Simulation summary

crystal  symmetry  system  method  remark  result
O atom transfer from adsorbed CH3C(CH3)O to the Al-terminated Al3Ti(110) surface, leaving CH3CCH3*  -  -  rev-vdW-DF2  not checked against measurements  ΔE of reaction with adsorbates at infinite separation -1.17 eV
B-Y co-doped h-BN-like AlN (16.7% B, 16.7% Y of cation sites), constrained to be planar  -  stress-free, one quasi-random Al32B8Y8N48 cell  HSE06 on r2SCAN+rVV10 geometries  not checked against measurements  E − E_wz 264.3 meV per formula unit
InP (indium monophosphide)  F-43m, No. 216  ordered alloy formed by replacing 1 out of every 4 In atoms with Ga, neutral In3GaP4 cell of symmetry P-43m, in shear on (111) along [11-2], other stresses relaxed  r2SCAN meta-GGA  -  d(In–P) of the most stretched bond at shear strain γ = 0% 2.547 angstrom; d(In–P) of the most stretched bond at shear strain γ = 1.4% 2.551 angstrom; d(In–P) of the most stretched bond at shear strain γ = 3.5% 2.555 angstrom; d(In–P) of the most stretched bond at shear strain γ = 7% 2.564 angstrom; d(In–P) of the most stretched bond at shear strain γ = 10.5% 2.572 angstrom; d(In–P) of the most stretched bond at shear strain γ = 14% 2.580 angstrom
the reaction CH* + O* → OH* + C* on Mo(321)  -  -  RPBE//rev-vdW-DF2  -  activation energy relative to the separately adsorbed reactants 1.21 eV
bare m-HfO2(-111) surface  -  surface O atom (bonded to H and 2 Hf; 0.1 Å above the adsorbate-free surface's top heavy atom) beside reacted HBr (split into Br (on Hf) and H (on O)), coverage 0.76 per nm²  PBEsol ΔSCF on r2SCAN+rVV10 geometries  its lab check passed, but had no case like this; other products may be lower  E_B(O 1s) (adsorbate-free surface E_vac = 0, calibrated to one experimental line) 537.00 eV; E_B(O 1s) − E_B(substrate O 1s) 1.35 eV
Si vacancy near the interface of HfO2/SiO2 on Si0.75Ge0.25(001) strained to Si  -  7.3 Å into the Si0.75Ge0.25 from interface 1, the upper (001) face of Si0.75Ge0.25 against SiO2, at a site bonded to 2 Ge + 2 Si  HSE06 hybrid DFT  one site in one model; this method missed its lab check  isotropic Si-29 hyperfine coupling constant of the atom with the largest spin density, charge state +1 -292.6 MHz
Cl⁺ fragment ion production via e⁻ + AlCl3(AsH3) → AlCl2(AsH3) + Cl⁺ + 2e⁻ in the gas phase  -  -  r2SCAN-D4//ωB97X-D3(BJ)  not checked against measurements  reaction threshold energy from thermochemistry at 0 K 18.08 eV
a 2-atom Cu cluster on TiN(111), with a full layer of O in the places of the next N, and H on one O in three  -  lowest flat-lying form  r2SCAN+rVV10  an idealized termination  shortest Cu-Cu distance in the cluster 2.24 angstrom; nearest-neighbor distance to a surface O atom 1.92 angstrom; Bader charge transfer from the cluster to the support (positive when the cluster loses electrons) 0.32 e; net spin magnetisation of the cluster by Hirshfeld partitioning 0.0 μB; adhesion energy relative to the free cluster frozen in its supported geometry (positive = bound) 1.54 eV
In-Ga-Zn oxide (amorphous, 10:1:1 metal atomic ratio)  -  O atom (bonded to 3 In and 1 Ga at 1.87 to 2.49 Å), defect-free, quenched sample 4  r2SCAN meta-GGA  such values missed their lab check; a learned potential made the glass  nuclear quadrupole coupling constant C_Q of ¹⁷O 2.97 MHz; asymmetry parameter η of the electric field gradient tensor 0.27
polar orthorhombic (Pca21) Hf0.5Zr0.5O2 with Be on 3.12% of the cation sites and compensating vacancies on 1.56% of the O sites  -  (001) film at -2% biaxial strain, one quasi-random Zr16Hf15BeO63 cell, single domain, axis 1 the long one and 3 along the polarization as counted from fluorite  DFT-LDA  not checked against measurements; functionals disagree widely  piezoelectric modulus e33 -1.34 C/m²
CoCp adsorbed on Co(0001)  -  -  optB88-vdW//rev-vdW-DF2  the same calculation in rev-vdW-DF2 missed its lab check  E_form (ref. Co(s), CH4(g), H2(g)) 5.10 eV
Ag (metallic silver)  Fm-3m, No. 225  fluorine hopping between interstitial positions, at the highest saddle for diffusion in three dimensions, F next to 4 Ag  r2SCAN meta-GGA  rough, from a coarse k-mesh  V_rel 17.0 Å³
a-In-Zn-O (cation ratio In:Zn = 5:1)  -  In atom (bonded to 6 O; 3.93 Å from the defect) at an O vacancy holding one H (charge +1; as H on metal; the missing O was bonded to 3 In; nearest metals In at 2.1 Å, In at 2.3 Å, In at 2.5 Å, In at 3.1 Å and In at 3.2 Å)  LAK on r2SCAN geometries  such values missed their lab check, which had only other elements; a learned potential made the glass  indium-115 quadrupolar coupling C_Q 93 MHz
W-terminated WC-type WC(0001) / fcc Ir(111) junction  -  listed from the bottom up, matched at 12:13 surface cells, strained by up to 1.5%, each crystal's close-packed rows turned from the last one's by 16°  PBEsol + spin-orbit coupling + Landauer transport  the same calculation in r2SCAN missed its lab check on sharp joins of pure metals; an idealized interface  resistance–area product (RA) 5.28 fΩ m²; ⟨R⟩ for electrons incident from the bottom WC 46.2 %; average reflection probability R for electrons incident from the upper Ir side 92.5 %; areal Landauer conductance 0.1313 ×10¹⁵ S/m²
gas-phase ion-pair formation e⁻ + Co(allyl)(CO) → Co(allyl)⁻ + CO⁺ + e⁻  -  -  CCSD(T)//ωB97X-D3(BJ)  not checked against measurements; a ground state's spin is unsure  reaction threshold energy from thermochemistry at 0 K 15.23 eV
W(001)/o-Hf0.5Zr0.5O2/W(001) heterostructure with excess O at an areal density of 6.0 nm⁻²  -  O atom (bonded to 1 Hf at 2.09 Å and 2 W at 2.09 to 2.14 Å; 1.4 Å outside the electrode's outer plane that the polarization points away from) in a stack  r2SCAN meta-GGA  one small model of the interface; the stack has a lower, rebuilt form  ground-state QTAIM charge of O -1.29 e
zinc-blende GaP  F-43m  interstitial Mg  r2SCAN meta-GGA  -  distance between Mg and its nearest neighbor P in the 0 charge state 2.41 angstrom
amorphous In-Zn oxide (In:Zn = 1:3)  -  O atom (bonded to 3 In and 1 Zn; 3.69 Å from the defect) at interstitial H (charge +1; as a hydroxyl; nearest metals Zn at 2.3 Å, Zn at 2.4 Å, Zn at 2.4 Å, Zn at 2.6 Å and Zn at 2.6 Å)  r2SCAN meta-GGA  not checked against measurements; a learned potential made the glass; without the cell's charged background, about 0.2 eV higher per unit of positive charge; with the core hole its sign may differ  initial-state O 1s core-level binding energy shift relative to the O average in the defect-free film 0.09 eV; ΔE_B(O 1s, initial state) with respect to the same site in the defect-free cell 0.12 eV
gas-phase dissociative electron attachment e⁻ + HfEtCl → HfEt⁻ + Cl  -  -  B2GP-PLYP-D3(BJ)//ωB97X-D3(BJ)  not checked against measurements; the spin-orbit correction may lower a closed shell slightly too much  reaction threshold energy from thermochemistry at 0 K 5.30 eV
alpha-Si3N4  P31c  As on N's site, on the 6c site with 3 Si neighbours at a mean 1.73 Å  HSE06 hybrid DFT  this charge state isn't settled  distance between As and its nearest neighbor Si in the -2 charge state 2.14 angstrom; arsenic displacement from the lattice site in the -2 charge state 0.62 angstrom; distance between As and its nearest neighbor Si in the -4 charge state 2.34 angstrom; arsenic displacement from the lattice site in the -4 charge state 2.05 angstrom
coincidence interface of NiAl(110) with Si-terminated 3C-SiC(111)  -  matched at 10:14 surface cells, rotated by 10.9°, SiC strained by 1.4% and -0.6%  RPBE  the same calculation in r2SCAN missed its lab check; an idealized interface; its electronic or magnetic state is unsure  work of adhesion 2.63 J m-2; interfacial work of separation, each face keeping its own interfacial atoms 2.63 J m-2
MgO (magnesium monoxide)  -  sodium on the magnesium site, charge -1, no free-carrier scattering, 1e20 defects/cm³  r2SCAN + T-matrix and Boltzmann transport  this method missed its lab check on dopants that give free carriers; the defect's scattering is probably a little low  suppression of the phonon thermal conductivity at 300 K 6.8 %; defect-induced thermal resistivity at 300 K 1.4 m K/kW
substitutional Zr at the N site in a freestanding β-ZrNCl monolayer  -  -  rev-vdW-DF2  a further charge may be stable  stable charge state at midgap Fermi level 1 e
reaction Ta(CH3)3Cl2* + H* → Ta(CH3)2Cl2* + CH4* on Al-terminated Al3Ta(110)  -  -  rev-vdW-DF2  -  breaking Ta-C bond distance at the TS 2.45 angstrom; forming C-H bond distance at the TS 1.43 angstrom; absolute value of the transition-state imaginary frequency, frozen slab 792 cm⁻¹; q_ads(TS), net Bader charge -1.25 e; zero-point energy contribution to the forward activation barrier 0.11 eV
the reaction CHC* → C2* + H* on Si-terminated CoSi2(111)  -  -  r2SCAN+rVV10//rev-vdW-DF2  not checked against measurements  ΔE of reaction with adsorbates at infinite separation 0.44 eV
bare W(110)  -  reaction C2H5S* → C2H4 + SH* at a full inhibitor layer of diethyl sulfide (bound by Et2S → C2H5S* + C2H5*; 2.7 per nm²), 1.48 nm² cell  transition-state theory on rev-vdW-DF2//r2SCAN+rVV10  r2SCAN+rVV10 missed its lab check on layers' densities and losses; a higher saddle may lie on the way; with estimated vibrations  log10 of the forward rate constant in s⁻¹ at 250 °C 0.4
O⁻ + IrCl4⁺ ion-pair channel of gas-phase IrOCl4 under electron impact  -  -  PBE0-D3(BJ)//ωB97X-D3(BJ)  not checked against measurements  reaction threshold energy from thermochemistry at 0 K 10.89 eV
gaseous Rh(dmae)2⁺  -  singlet, cation of: bis(2-dimethylaminoethoxo)rhodium  r2SCAN-D4//ωB97X-D3(BJ)  -  ΔE_elec(triplet − singlet) 0.06 eV
Si28B24N54C8H10 model of amorphous SiBCN with 8 at.% hydrogen  -  reaction B-N + H2O → B-OH + H-N of one molecule with one B-N bond, at one 1.44 Å bond picked for a low product, with the attacked B bonded to 2 N and 1 C, and the leaving N to 1 H and 2 B at angles of 104° and 114° to the bond  r2SCAN+rVV10  the glass is a bond-switching model; this glass's gap and easiest reactions may be those of defects  calculated zone-center band gap of the bare supercell before adding the molecule 2.67 eV; calculated Γ-point electronic gap of the cell in the initial state (molecule in place, not yet reacted) 2.67 eV; calculated zone-centre energy gap of the cell at the reaction's saddle point 2.74 eV; calculated E_g (supercell, Γ, product state) 2.94 eV
dissociation of gaseous GeF2(NH2)2⁺ into GeF(NH2)2 and F⁺  -  -  ωB97M-V//ωB97X-D3(BJ)  not checked against measurements  reaction energy for dissociation at 0 K 13.04 eV
α-cristobalite SiO2 (101) with silanol number α_OH = 4.9 nm⁻² (single silanols)  -  C atom (in C12H30HfN3; bonded to 3 H and C; one of 6 alike) of the adsorbed product of the step O-H* + Hf(NEt2)4 → O-Hf(NEt2)3* + HNEt2, coverage 0.61 per nm²  PBEsol ΔSCF on r2SCAN+rVV10 geometries  its lab check passed, but had no case like this; the product may have lower forms  E_B(C 1s) (adsorbate-free surface E_vac = 0, calibrated to one experimental line) 289.79 eV
bare monoclinic ZrO2(-111)  -  intact adsorbed Ru(EtCp)2, coverage 0.75 per nm²  r2SCAN on r2SCAN+rVV10 geometries  -  ΔE_vac (adsorbate-covered minus adsorbate-free surface) -0.74 eV